Ca2ZnAl7 intermetallic [No. 115]
functional: DFT-r2SCAN
stiffness coefficient c11: 91.3 GPa
stiffness coefficient c12: 50.3 GPa
stiffness coefficient c13: 32.7 GPa
stiffness coefficient c33: 150 GPa
stiffness coefficient c44: 36.8 GPa
stiffness coefficient c66: 31.3 GPa

cobalt germanide (CoGe) [No. 62]
functional: DFT-r2SCAN
stiffness coefficient c44: 108 GPa
stiffness coefficient c55: 138 GPa
stiffness coefficient c66: 138 GPa

AgGaGe2Se6 [No. 9]
functional: r2SCAN+rVV10
stiffness coefficient c46: 0.1 GPa

CrRhZnGa intermetallic [No. 216]
functional: DFT-r2SCAN
stiffness coefficient c11: 197 GPa
stiffness coefficient c12: 136 GPa
stiffness coefficient c44: 118 GPa

neodymium molybdenum oxide (Nd3MoO7) [No. 19]
functional: r2SCAN+U
stiffness coefficient c44: 69.7 GPa
stiffness coefficient c55: 95.7 GPa
stiffness coefficient c66: 55.1 GPa

Mg6SiO8 [No. 225]
functional: DFT-r2SCAN
stiffness coefficient c11: 293 GPa
stiffness coefficient c12: 91.4 GPa
stiffness coefficient c44: 136 GPa

NaSi6 [Cmcm]
functional: DFT-r2SCAN
stiffness coefficient c11: 104 GPa
stiffness coefficient c12: 76.9 GPa
stiffness coefficient c13: 70.7 GPa
stiffness coefficient c22: 162 GPa
stiffness coefficient c23: 25.9 GPa
stiffness coefficient c33: 129 GPa

Ba6PdP2 [C2/m]
functional: r2SCAN+rVV10
stiffness coefficient c46: 3.4 GPa

MgNbPd6 intermetallic [No. 123]
functional: DFT-r2SCAN
stiffness coefficient c11: 236 GPa
stiffness coefficient c12: 148 GPa
stiffness coefficient c13: 136 GPa
stiffness coefficient c33: 222 GPa
stiffness coefficient c44: 100 GPa
stiffness coefficient c66: 102 GPa

ilmenite NiTiO3 [No. 148]
functional: r2SCAN+U
stiffness coefficient c11: 353 GPa
stiffness coefficient c12: 172 GPa
stiffness coefficient c13: 122 GPa
stiffness coefficient c33: 290 GPa
stiffness coefficient c44: 90.6 GPa
stiffness coefficient c14: 5.9 GPa

ordered Hf0.5Ti0.5AsTe [No. 44]
functional: DFT-r2SCAN
stiffness coefficient c11: 158 GPa
stiffness coefficient c12: 30.3 GPa
stiffness coefficient c13: 64.8 GPa
stiffness coefficient c22: 170 GPa
stiffness coefficient c23: 42.5 GPa
stiffness coefficient c33: 174 GPa

titanium niobium copper germanide (TiNbCu2Ge4) [No. 99]
functional: DFT-r2SCAN
stiffness coefficient c11: 244 GPa
stiffness coefficient c12: 101 GPa
stiffness coefficient c13: 92.0 GPa
stiffness coefficient c33: 210 GPa
stiffness coefficient c44: 100 GPa
stiffness coefficient c66: 115 GPa

ScHfCo intermetallic [No. 12]
functional: DFT-r2SCAN
stiffness coefficient c46: 3.1 GPa

C4H2F2N2O3 [No. 19]
functional: r2SCAN+rVV10
stiffness coefficient c44: 9.7 GPa
stiffness coefficient c55: 15.6 GPa
stiffness coefficient c66: 17.5 GPa

Cs2NaMn(CN)6 [No. 14]
functional: DFT-r2SCAN
stiffness coefficient c44: 6.6 GPa
stiffness coefficient c55: 5.3 GPa
stiffness coefficient c66: 12.5 GPa
stiffness coefficient c15: -0.2 GPa
stiffness coefficient c25: -0.5 GPa
stiffness coefficient c35: 0.2 GPa

C20H26CoF8N4O10 [No. 2]
functional: r2SCAN+rVV10
stiffness coefficient c45: -0.3 GPa
stiffness coefficient c46: -1.1 GPa
stiffness coefficient c56: 1.4 GPa